Calculations on InGa2Sb2Bi (P3m1) with PET-OMAD-S (machine-learned potential) yield an elastic stiffness coefficient c44 of 18.64 GPa.
Calculations on CoCu2 (I4/mmm) with MEAM (force field) yield an elastic stiffness coefficient c44 of 79.17 GPa, a ν (Hill average) of 0.328, a polycrystalline longitudinal elastic wave velocity vl of 5.237 km s⁻¹, a transverse sound velocity vt of the polycrystalline aggregate of 2.651 km s⁻¹ and a Debye temperature from elastic constants of 389.9 K.